Calculated properties

As3Hf8Ni4P (space group Cm)
functional: DFT-PBEsol
density of states N(E) averaged over approximately EF ± 0.4 eV: 0.657 states/eV per atom

MnRh2In4 (space group P4/mmm)
functional: MACE-MPA-0 (machine-learned potential)
cell volume per atom: 19.2 Å^3/atom

Ge2NiPt (space group Pm), +2.4% equibiaxial strain in (100)
functional: DFT-PBEsol
density of states N(E) averaged over approximately EF ± 0.4 eV: 0.307 states/eV per atom
energy relative to the unstrained structure: 11.01 meV per atom
mean biaxial stress (tension positive): 4.881 GPa

La4RuZn3 (space group Pmm2)
functional: DFT-PBEsol
density of states N(E) averaged over approximately EF ± 0.2 eV: 0.957 states/eV per atom
Voigt–Reuss–Hill shear modulus: 7.64 GPa
Young's modulus (Voigt–Reuss–Hill average): 21.84 GPa
polycrystalline Poisson's ratio ν (Hill average): 0.430
isotropic aggregate VP: 2.968 km s⁻¹
vt (polycrystal): 1.039 km s⁻¹

AgCuO4Sb2 (space group P1)
functional: evGW0@PBEsol
calculated bandgap energy: 2.49 eV

HfO3Pb (space group R3c)
functional: DFT (r2SCAN)
energy at which optical absorption first reaches 10 per micrometre: 4.046 eV
spectral reflectance at 589 nm: 17.44 %
n at 589 nm: 2.434
extinction coefficient κ (λ = 589 nm): 0.000
n at 193 nm: 2.671
extinction coefficient κ (λ = 193 nm): 1.635

BPt6Zr2 (space group Fm-3m)
functional: SCAN
density of states N(E) averaged over approximately EF ± 0.2 eV: 0.997 states/eV per atom

Br4GePb (space group P2/m)
functional: rVV10
Voigt–Reuss–Hill shear modulus: 9.03 GPa
Young's modulus (Voigt–Reuss–Hill average): 23.50 GPa
relative total energy (C2 phase taken as zero): 0.300 meV per atom
polycrystalline Poisson's ratio ν (Hill average): 0.301